Computed values

| formula | symmetry | method | ⟨dNN⟩ (Re site, 6-fold coordination) [Å] |
|---|---|---|---|
| Re3MoS4Se4 | Pm, #6 | PBE+D3(BJ) | 2.468 |
| NbReSe2Te2 | P2/m, #10 | rev-vdW-DF2 | 2.676 |
| Sn2Re2S7Se | Pm, #6 | PBE+D3(BJ) | 2.408 |
| SnReS2Se2 | Cm, #8 | rVV10 | 2.503 |